Q: What does r2SCAN give for BaSr₂La₃N₃O₃ (space group Cm, No. 8)?
A: The total (electronic + ionic) dielectric constant is 42.